r2SCAN+rVV10 gives wurtzite gallium(III) antimonide(11-20) surface (terminated by GaSb over GaSb) a surface energy σ of 0.61 J m-2.
r2SCAN+U gives a neutral Fe vacancy in beta-iron sesquioxide (site 8a at 0 0 0, Fe-rich) a change in total magnetic moment of 2 Bohr magnetons.
r2SCAN+rVV10 with HSE06 band edges predicts that Cu substituting for Be in α-beryllium diiodide (#72) has a zero-phonon transition energy for electron capture by the q = 0 defect of 3.20 eV, a relaxation energy for electron capture in charge state 0 of 0.23 eV, an average phonon energy ⟨ħω⟩ for electron trapping at a defect of charge 0 of 36 meV, a lower-bound estimate of the Huang–Rhys parameter S for electron trapping in charge state 0 of 6.4, a classical barrier for nonradiative electron capture in the 0 charge state of 9.51 eV and an Eem (radiative e⁻ capture, initial charge 0) of 2.97 eV.
r2SCAN with HSE06 band edges gives Li substituting for Cd in CdZn4Se5 (cadmium zinc selenide) (#160) (remark: further charges may be stable) a no. of unpaired e⁻ (charge 0) of 1 and a no. of unpaired e⁻ (charge -1) of 0.00.
HSE06 hybrid DFT predicts that tellurium(IV) oxide(10-1) surface (#2) (terminated by O over Te, from the bulk band edges) has an E_vac − E_VBM of 6.49 eV.
r2SCAN meta-GGA predicts that the (111) surface of SnGe7 (P-43m) (ending in 3 Ge over Ge) has an electron work function of 4.98 eV.
HSE06 hybrid DFT predicts that a random alloy of Ga0.25In0.75TaO4 (#13) has a computed SOC-corrected band gap of 5.28 eV, a computed Eg^dir of 5.58 eV and a computed bandgap bowing coefficient b of 0.08 eV.
HSE06 hybrid DFT predicts that Au on a lattice site paired with Na at an interstitial site in elemental silicon has an association energy for Fermi energy at the valence band edge (positive means attraction) of 0.04 eV, an association energy for Fermi energy at mid-gap (positive means attraction) of 0.53 eV, an association energy for Fermi energy at the conduction band edge (positive means attraction) of 1.01 eV and an association energy for neutral pair from neutral constituents (positive means attraction) of 1.10 eV.
HSE06 hybrid DFT predicts that the (100) surface plane of YGaF6 (yttrium gallium fluoride) (#225) (terminated by F over YGaF4, from the bulk band edges) has a conduction band minimum below the vacuum level of 3.69 eV.
r2SCAN with HSE06 band edges predicts that F substituting for Se in zinc(II) selenide (in the growth that favours it most) has a formation energy at the VBM for charge state +1 of -0.13 eV and a formation energy at the VBM for charge state -1 of 3.80 eV.
HSE06 hybrid DFT gives a random alloy of AlNb0.35Ta0.65O4 (#12) a computed electronic band gap of 5.37 eV.
r2SCAN with HSE06 band edges gives O vacancy in alpha-Zn2V2O7 (C2/c) (site 8f at 0.22 0.42 0.11) (remark: further charges may be stable) a no. of unpaired e⁻ (charge +2) of 0.00 and a no. of unpaired e⁻ (charge +1) of 1.